Calculated properties

Mn5Nb4Zr(110) (space group P4/mmm, #123), t_film = 4.3 Å by HSE06 -> spin polarization around the Fermi energy -10.97 %, max. atomic spin moment ms 3.406 Bohr magnetons
Pt2Co(10-10) (space group P-62m, #189), t_film = 12.6 Å by HISS (remark: doubtful) -> workfunction 5.05 eV
TlSe-type In0.5Ga0.5Te(100) (space group I4/mcm, #140), t_film = 12.4 Å by HISS -> calculated energy band gap 0.65 eV
VTe2 (space group R3m, #160), freestanding sheet, 3 monolayers by vdW-DF2 -> DOS within ~0.2 eV of EF 0.312 states/eV per atom, spin polarization around the Fermi energy -52.77 %, max. atomic spin moment ms 0.960 Bohr magnetons
Mn3Na2Cl8 (space group R-3m, #166), O replacing Cl (OCl) (3-fold site), on 1 of 16 sublattice sites by HLE17 -> total spin moment ms of the cell 28.98 Bohr magnetons, max. atomic spin moment ms 4.607 Bohr magnetons
ordered Mg0.25Cd0.75Te (space group Pm, #6), neutral missing Mg atom (VMg), 32 atoms/cell by r²SCAN -> mean outward relaxation of the nearest neighbours around the defect -0.200 Å, maximum atomic displacement in the host lattice 0.251 Å
ordered SnS1.75Te0.25 (space group Pm, #6), neutral antisite S on the Sn sublattice (SSn) (site 1 of 4), 24 atoms per supercell, pure elements as reference by rev-vdW-DF2 (remark: doubtful: it includes the strain energy of another functional's geometry) -> defect formation enthalpy ΔHf 1.98 eV
RhIr4(10-11) (space group R-3m, #166), t_film = 7.0 Å by HSE06 (remark: doubtful: it includes the strain energy of another functional's geometry) -> E_surf 3.14 J/m^2
GaIr4La2As3 (space group P-4m2, #115), neutral missing As atom (VAs) (5-fold site), 30 atoms per supercell, pure elements as reference by HSE06 (remark: doubtful: it includes the strain energy of another functional's geometry) -> defect formation enthalpy ΔHf 3.49 eV
Co2Si3 (space group P-3m1), (0001) surface, 4.6 Å film by HLE17 (remark: doubtful: a missing or small moment may come from starting with too little spin, or none) -> workfunction 5.81 eV
Hf3ZrSe8 (space group P1) by HSE06 -> calculated energy band gap 1.40 eV
Mg2YGa4 (space group C2/c) by PET-OMat-S (machine-learned potential) (remark: without LO-TO splitting) -> ω_max(Γ) 267 cm^-1